r2SCAN meta-GGA run on SmNiZn in P-62m finished: imaginary part of the dielectric constant due to interband transitions at 3 eV = 13, imaginary part of the dielectric constant due to interband transitions at 5 eV = 6.6
r2SCAN meta-GGA run on ScNbCr4 in F-43m finished: imaginary part of the dielectric constant due to interband transitions at 0.5 eV = 62, imaginary part of the dielectric constant due to interband transitions at 0.75 eV = 54, imaginary part of the dielectric constant due to interband transitions at 1 eV = 52, imaginary part of the dielectric constant due to interband transitions at 1.25 eV = 48, imaginary part of the dielectric constant due to interband transitions at 1.5 eV = 38, imaginary part of the dielectric constant due to interband transitions at 2 eV = 33
r2SCAN meta-GGA run on Ru2IrGa4 in I4/mmm finished: imaginary part of the dielectric constant due to interband transitions at 3 eV = 11, imaginary part of the dielectric constant due to interband transitions at 5 eV = 6.2
r2SCAN meta-GGA run on Y2Pt3 in C2/m finished: imaginary part of the dielectric constant due to interband transitions at 0.5 eV = 66, imaginary part of the dielectric constant due to interband transitions at 0.75 eV = 49, imaginary part of the dielectric constant due to interband transitions at 1 eV = 30, imaginary part of the dielectric constant due to interband transitions at 1.25 eV = 23, imaginary part of the dielectric constant due to interband transitions at 1.5 eV = 20, imaginary part of the dielectric constant due to interband transitions at 2 eV = 18
r2SCAN meta-GGA run on ZrZnAl4 in Cmmm finished: imaginary part of the dielectric constant due to interband transitions at 0.5 eV = 52, imaginary part of the dielectric constant due to interband transitions at 0.75 eV = 42, imaginary part of the dielectric constant due to interband transitions at 1 eV = 40, imaginary part of the dielectric constant due to interband transitions at 1.25 eV = 40, imaginary part of the dielectric constant due to interband transitions at 1.5 eV = 45, imaginary part of the dielectric constant due to interband transitions at 2 eV = 40
r2SCAN meta-GGA run on TaMoRh6 in P4/mmm finished: imaginary part of the dielectric constant due to interband transitions at 0.5 eV = 23, imaginary part of the dielectric constant due to interband transitions at 0.75 eV = 43, imaginary part of the dielectric constant due to interband transitions at 1 eV = 66, imaginary part of the dielectric constant due to interband transitions at 1.25 eV = 61, imaginary part of the dielectric constant due to interband transitions at 1.5 eV = 57, imaginary part of the dielectric constant due to interband transitions at 2 eV = 49
r2SCAN meta-GGA run on In2Ga9Sn in P4/mmm finished: imaginary part of the dielectric constant due to interband transitions at 0.5 eV = 171, imaginary part of the dielectric constant due to interband transitions at 0.75 eV = 54, imaginary part of the dielectric constant due to interband transitions at 1 eV = 32, imaginary part of the dielectric constant due to interband transitions at 1.25 eV = 29, imaginary part of the dielectric constant due to interband transitions at 1.5 eV = 35, imaginary part of the dielectric constant due to interband transitions at 2 eV = 19
r2SCAN meta-GGA run on Zr3RhPt2ZnAl2 in Amm2 finished: imaginary part of the dielectric constant due to interband transitions at 3 eV = 15, imaginary part of the dielectric constant due to interband transitions at 5 eV = 9.9